[r2SCAN ΔSCF on r2SCAN+rVV10 geometries] bare Cu(111), P atom (in Cl2OP; bonded to O and 2 Cl, and to Cu of the surface) of reacted POCl3 (split into Cl2OP (on Cu) and Cl (on Cu)), coverage 1.14 per nm² (remark: its lab check passed, but had no case like this; other products may be lower): P 2p3/2 core-level binding energy (CLBE, Fermi-level reference, aligned to one measured peak) = 131.85 eV
[PBEsol ΔSCF on r2SCAN+rVV10 geometries] gaseous triethoxyphosphine (P(OEt)3), P atom (bonded to 3 O), molecule in vacuo: phosphorus 2p3/2 ionisation energy referred to the vacuum level and calibrated against one measured line = 137.82 eV, P 2p3/2 binding energy shift relative to P bonded to 3 H in gas-phase PH₃ = 0.78 eV
[r2SCAN ΔSCF on r2SCAN+rVV10 geometries] clean InP(110), surface P atom (bonded to 3 In, and to Hf of the adsorbate; 0.3 Å below the adsorbate-free surface's top heavy atom) beside the adsorbed product of the step Hf(NMe2)4 → Hf(NMe2)3* + NMe2*, areal coverage of 0.68 per square nanometer (remark: its lab check passed, but had no case like this; the product may have lower forms): P 2p3/2 core ionization energy (relative to the vacuum level of the surface with no adsorbate, calibrated using one experimental peak) = 133.34 eV, phosphorus 2p3/2 core-electron binding energy shift (ΔCEBE) from the same level in the substrate = 0.01 eV, ΔBE_initial(P 2p3/2) vs. substrate peak = -0.20 eV, ΔBE_final(P 2p3/2) vs. substrate peak = 0.21 eV
[r2SCAN ΔSCF on r2SCAN+rVV10 geometries] α-cristobalite SiO2(101) with 4.9 single silanols per nm², P atom (in a molecule with no bond to the surface; bonded to 3 O and C) of intact adsorbed BuPO3H2, coverage 0.61 per nm² (remark: its lab check passed, but had no case like this): P 2p3/2 core ionization energy (relative to the vacuum level of the surface with no adsorbate, calibrated using one experimental peak) = 139.24 eV
[PBEsol ΔSCF on r2SCAN+rVV10 geometries] bare Si(100), with buckled dimers (p(2×2)), P atom (bonded to 2 Si of the surface) of reacted PCl3 (split into P (on Si) and 3 × Cl (on Si)), coverage 0.85 per nm² (remark: its lab check passed, but had no case like this; other products may be lower): P 2p3/2 core ionization energy (relative to the vacuum level of the surface with no adsorbate, calibrated using one experimental peak) = 133.19 eV
[HSE06 ΔSCF on r2SCAN+rVV10 geometries] amorphous Al₂O₃ surface at a coverage of 7.2 F atoms per nm², P atom (bonded to 3 H, and to Al of the surface) of intact adsorbed PH3, areal coverage of 0.90 per square nanometer (remark: its lab check passed, but had no case like this; one small patch, and a learned potential made the glass; the surface is metastable, as it has a lower form): P 2p3/2 core ionization energy (relative to the vacuum level of the surface with no adsorbate, calibrated using one experimental peak) = 138.46 eV
[RPBE ΔSCF on r2SCAN+rVV10 geometries] gaseous butylphosphonic acid (BuPO3H2), P atom (bonded to 3 O and C), molecule in vacuo: phosphorus 2p3/2 ionisation energy referred to the vacuum level and calibrated against one measured line = 138.98 eV, P 2p3/2 binding energy shift relative to P bonded to 3 H in gas-phase PH₃ = 1.94 eV
[r2SCAN ΔSCF on r2SCAN+rVV10 geometries] Ru(0001), with a quarter layer of O in hcp hollows (2×2), P atom (in ClP; bonded to Cl, and to O and 2 Ru of the surface) of reacted PCl3 (split into ClP (on O and Ru) and 2 × Cl (on Ru)), coverage 0.99 per nm² (remark: its lab check passed, but had no case like this; other products may be lower): P 2p3/2 core-level binding energy (CLBE, Fermi-level reference, aligned to one measured peak) = 130.45 eV
[r2SCAN ΔSCF on r2SCAN+rVV10 geometries] bare Rh(111) surface, P atom (bonded to 3 H, and to Rh of the surface) of intact adsorbed PH3, areal coverage of 1.01 per square nanometer (remark: its lab check passed, but had no case like this; at best metastable, as a reacted form is lower): P 2p3/2 core-level binding energy (CLBE, Fermi-level reference, aligned to one measured peak) = 130.72 eV
[HSE06 ΔSCF] HfO₂ on Si(001) with an interfacial SiO₂ layer, added P atom (bonded to 1 O at 1.66 Å and 2 Si at 2.27 to 2.29 Å; 0.5 Å into the Si from the Si/SiO2 interface at the channel's upper face) at a Si dangling bond (backed by two Si and one O) with P in place of the Si (charge 0; 0.5 Å into the Si from the Si/SiO2 interface at the channel's upper face) in a stack (remark: atoms' shifts narrowly missed their lab check; one small model of the interface): XPS binding energy of P 2p3/2 from the silicon valence-band edge, calibrated to a single measured peak = 129.52 eV